Computed values

Compound	Space group	System	Theory	Remark	Result
orthorhombic GaNaO$_{2}$	#33	(010) surface, 3.6 Å thick	hybrid DFT (HSE06)	-	mean distance to the closest neighbouring atom 1.869 Å; film thickness measured between the outermost atomic centers 2.123 Å; minimum nearest-neighbour distance 1.722 Å
NbRuC	P4/nmm	-	PET-OMat-S (machine-learned potential)	-	bulk modulus B$_{0}$ 274 GPa
monoclinic VAgSrTe$_{3}$	#11	-	mBEEF	doubtful: it includes the strain energy of another functional's geometry	formation energy -0.86 eV atom⁻¹
tetragonal GeSiSrZn2(100)	I4mm, tetragonal	4.3 Å thick film	hybrid DFT (HSE06)	doubtful: it includes the strain energy of another functional's geometry	surface energy σ 0.86 J m⁻²
hexagonal NiPdCo$_{2}$	#187	-	DFT (r2SCAN)	-	polycrystalline P-wave velocity 5.580 km/s; isotropic aggregate V$_{S}$ 2.711 km/s; θ$_{D}$^el 397.1 K
orthorhombic TiWHf$_{2}$O$_{8}$	#35	(100) surface, 10.0 Å thick	HISS	-	largest local spin magnetic moment μ$_{spin}$ 0.959 Bohr magnetons
rhombohedral Sn$_{2}$Cu$_{2}$Mg$_{2}$Sr	#166	(10$\bar{1}$1) surface, 11.5 Å thick	DFT (PBEsol)	-	mean density of states in a window of roughly ±0.2 eV centred on E$_{F}$ 0.344 states/eV per atom
HC2N3	Cmc21	(110) surface, 11.6 Å film	DFT-LDA	-	calculated band gap E$_{g}$ 3.10 eV
monoclinic ordered WS$_{1.5}$Te$_{0.25}$Se$_{0.25}$	#6	-	r2SCAN+D3(BJ)	-	V/N 19.2 Å³/atom
Sc2GaAlN4	Pm	Cd substituting for Ga, 1 in 4	DFT (r2SCAN)	-	net μ$_{spin}$ per cell 1 Bohr magnetons; largest local spin magnetic moment μ$_{spin}$ 0.460 Bohr magnetons
orthorhombic VMo$_{3}$Se$_{8}$	#25	-	r2SCAN+rVV10	-	cell parameter a 3.309 Å; lattice parameter b 12.91 Å; lattice constant c 5.744 Å
tetragonal Cr$_{2}$LaSiGeC	#99	-	hybrid DFT (HSE06)	-	mean density of states in a window of roughly ±0.4 eV centred on E$_{F}$ 0.348 states/eV per atom; near-E$_{F}$ spin polarization 5.50 %; largest local spin magnetic moment μ$_{spin}$ 1.935 Bohr magnetons
tetragonal ZnPt$_{2}$Rh	#139	(100) surface, 7.7 Å thick	WC	-	electron work function 5.06 eV
tetragonal Au$_{2}$Ta$_{3}$	#139	neutral Au vacancy, 25-atom host supercell	DFT-LDA	-	mean density of states in a window of roughly ±0.4 eV centred on E$_{F}$ 0.632 states/eV per atom
cubic GaCoRuGe	#216	(110) surface, 6.2 Å thick	DFT (PBEsol)	-	surface energy σ 1.44 J m⁻²
orthorhombic ordered Mg$_{1.75}$Cd$_{0.25}$GeO$_{4}$	#20	pair arrangement: intermediate	DFT (PBEsol)	-	defect–defect interaction energy (negative if attractive) -0.150 eV